crystal & system & theory & remark & result \\
\hline
a free-standing (101) film of 8 cation layers cut from polar orthorhombic (Pca21) HfO2 & polar axis c, with 3 × (O replaced by NH) on each face per 36 Å² cell & one-shot HSE06 on r2SCAN+rVV10 orbitals and geometries & this method missed its lab check; it may have no barrier to the lower form; sensitive to the arrangement of H; only metastable; the k-mesh can miss a band edge & bulk-referenced ionization potential of the positively polarized surface 5.72 eV; ionisation energy from the bulk band edge (polarisation's negative face) 7.57 eV \\
a Ga dangling bond (backed by three N) with Ge in place of the Ga near the interface of SiO2 on the polar faces of GaN & 0.7 Å into the GaN from interface 1, the Ga face, (0001), of GaN against SiO2 & HSE06 & one site in one model & net magnetic moment (spin only) in charge state +2 0.00 μ_B; minimum bond length at the Ge atom (Ge–N bond), charge state +2 1.78 Å; intrinsic atomic orbital (IAO) partial charge of Ge in charge state +2 1.35 e \\
gaseous ZrMeCl3⁺ & doublet, cation of: trichloro(methyl)zirconium & ωB97X-D3(BJ) & - & Zr–C distance 2.513 Å; Zr–Cl distance (center to ligand) 2.267 Å; bond angle ∠(C–Zr–Cl) 105 degrees; Cl-Zr-Cl bond angle 114 degrees \\
bare Cu(111) & reaction EtOH → C2H5O* + H* (by C-H scission; EtOH = ethanol), 0.88 nm² cell & rev-vdW-DF2//r2SCAN+rVV10 & not checked against measurements & reaction energy from the separated reactants to the adsorbed products, with the surface annealed 0.48 eV \\